Calculated properties

thermal ALD of ruthenium on Ru(10-11) with bis(ethylcyclopentadienyl)ruthenium as the precursor and H2 as the co-reactant, doses: 10 Pa for 2 s then 100 Pa for 10 s, with 5 s purges / a mean-field microkinetic model on rev-vdW-DF2 (worse than guessing on published processes) (remark: this model missed its lab check; the model has no sink for the precursor's carbon, so any that stays limits growth; no growth of Ru, with solid C favoured; that may be false, as this functional puts deposition too far uphill) / net Ru loading per cycle at T = 100 °C 0.00 atoms/nm² / net Ru loading per cycle at T = 200 °C 0.00 atoms/nm² / net Ru loading per cycle at T = 300 °C 0.00 atoms/nm² / net Ru loading per cycle at T = 400 °C 0.00 atoms/nm²